First-principles data

According to GFN1-xTB (tight binding), Mo3TaS6Se2 (space group P3m1, No. 156) (remark: doubtful: it relaxed to a cell whose proportions differ from the given one's by over 8%) has an electronic DOS in a window of about ±0.4 eV centered on the Fermi energy of 0.231 states/eV per atom.

At the DFT-PBEsol level, TaW3Si8 (space group Cmmm) shows an electronic DOS in a window of about ±0.4 eV centered on the Fermi energy of 0.232 states/eV per atom.